{"formula": "Si(100)-(2×1), with one Cl on each dimer atom", "case": "C atom (in C13H17HfO; bonded to 3 H and O) of reacted Hf(MeCp)2Me(OMe) (split into C13H17ClHfO (with Cl from the slab, with no bond to the surface) and CH3 (on Si)), coverage 0.42 per nm²", "xc": "r2SCAN+rVV10", "remark": "other products may be lower", "distance from C to its nearest bonded H neighbour [Å]": 1.09, "largest bond length d(C–H) [Å]": 1.10, "length of the C–O bond [Å]": 1.40, "vertical position with respect to the top non-H surface atom prior to adsorption [Å]": 6.2}
{"formula": "hydroxyl-covered (0001) face of alpha-Al2O3 bearing 15.3 bridged OH groups per square nanometre", "case": "C atom (in C4H13AlN; bonded to 2 H, N and C) of the adsorbed product of the step O-H* + AlH3(NEtMe2) → O-AlH2(NEtMe2)* + H2, coverage 0.73 per nm²", "xc": "r2SCAN+rVV10", "remark": "the product may have lower forms", "distance from C to its nearest bonded H neighbour [Å]": 1.09, "largest bond length d(C–H) [Å]": 1.10, "length of the C–N bond [Å]": 1.49, "r(C-C) [Å]": 1.52, "vertical position with respect to the top non-H surface atom prior to adsorption [Å]": 3.0}
{"formula": "α-cristobalite SiO2(101) surface with 2.4 OSi(CH3)3 and 2.4 OH groups per nm²", "case": "C atom (in a molecule with no bond to the surface; bonded to 2 H, N and C; one of 4 alike) of intact adsorbed Zr(NEtMe)4, coverage 0.61 per nm²", "xc": "r2SCAN+rVV10", "remark": "one of several forms of this termination", "distance from C to its nearest bonded H neighbour [Å]": 1.10, "largest bond length d(C–H) [Å]": 1.11, "length of the C–N bond [Å]": 1.44, "r(C-C) [Å]": 1.52, "vertical position with respect to the top non-H surface atom prior to adsorption [Å]": 4.7}
{"formula": "clean (111) surface of copper", "case": "C atom (bonded to 2 H and 2 C; one of 2 alike) of intact adsorbed trimethyl(pyrrolidino)silane, coverage 0.67 per nm²", "xc": "r2SCAN+rVV10", "distance from C to its nearest bonded H neighbour [Å]": 1.09, "largest bond length d(C–H) [Å]": 1.10, "r(C-C) [Å]": 1.52, "vertical position with respect to the top non-H surface atom prior to adsorption [Å]": 3.2}